DFT results

1. (010)-oriented monoclinic Zn₂Ca₃Si₄ surface (space group C2/m, no. 12), thickness t = 8.2 Å: DFT-LDA average DOS within approximately ±0.2 eV of the Fermi level 0.398 states/eV per atom
2. orthorhombic neptunium: HSE average DOS within approximately ±0.2 eV of the Fermi level 1.151 states/eV per atom
3. (11-20)-oriented rhombohedral ZnCo₃ surface (space group R-3m, no. 166), thickness t = 7.5 Å: HSE average DOS within approximately ±0.2 eV of the Fermi level 0.181 states/eV per atom, electron spin polarization in an energy window around EF 13.89 %, largest local spin magnetic moment μ_spin 2.205 μ_B
4. hexagonal Ag₃Au₂Y₃ (space group P-62m, no. 189): TM average DOS within approximately ±0.2 eV of the Fermi level 0.623 states/eV per atom
5. AuPtTi, (001) surface slab, approximately 8 Å thick, indexed in the ordered unit cell, with Zn on the outermost Au sites: DFT-LDA average DOS within approximately ±0.2 eV of the Fermi level 0.691 states/eV per atom
6. Al₃PdIr₂Zr₃, (10-10) surface slab, approximately 12 Å thick, indexed in the unit cell of the ordered structure: DFT-LDA average DOS within approximately ±0.2 eV of the Fermi level 0.685 states/eV per atom
7. (11-20)-oriented trigonal Cu₂YCaGe₂ surface (space group P-3m1, no. 164), thickness t = 4.2 Å: r²SCAN average DOS within approximately ±0.2 eV of the Fermi level 0.530 states/eV per atom
8. (100)-oriented tetragonal Fe₂USi₂ surface (space group I4/mmm, no. 139), thickness t = 3.9 Å: PBEsol+SOC average DOS within approximately ±0.2 eV of the Fermi level 0.885 states/eV per atom, largest local spin magnetic moment μ_spin 0.000 μ_B